Simulation summary

## hydroxylated monoclinic HfO2(-111) surface with terminal and bridging OH densities of 2.3 and 2.3 nm⁻², respectively, reaction O-H* + Si(nPr)Cl3 → O-Si(nPr)Cl2* + HCl (first ligand exchange), 1.31 nm² supercell
HSE06-D3(BJ)//r2SCAN+rVV10 results
remark: r2SCAN+rVV10 missed its lab check on barriers; a lower path may exist
barrier height with respect to the start of the path: 0.44 eV
transition-state energy relative to the separated reactants: -0.11 eV
reverse activation barrier with an intermediate as starting state: 1.98 eV
overall kinetic barrier for reaction and desorption (largest cumulative climb between any state and a later one): 0.89 eV

## clean Si(100) surface with the p(2×2) buckled-dimer reconstruction, one impact of a neutral 25 eV He atom, 0° off-normal, 0 K slab, initial line of flight 1.79 Å from Si in the top layer and 0.84 Å from Si at z = 1.4 Å, depth z positive into the slab from the outermost host atom
r2SCAN molecular dynamics results
remark: one trajectory, not a mean
potential energy change at 453.6 fs: 7.94 eV

## dissociation of adsorbed SiIOH into adsorbed OH and adsorbed SiI on the Ru/Si-terminated (110) surface of CsCl-type RuSi
r2SCAN+rVV10//rev-vdW-DF2 results
remark: not checked against measurements
reaction energy at infinite separation of the adsorbed species: 0.79 eV

## BHF2(a) → BHF(a) + F(a) on the Mo(111) facet
r2SCAN+rVV10//rev-vdW-DF2 results
remark: the same calculation in rev-vdW-DF2 missed its lab check
ETS − EIS, with the adsorbed reactant as initial state: 0.25 eV
apparent activation barrier, referenced to the gas-phase reactant: -1.20 eV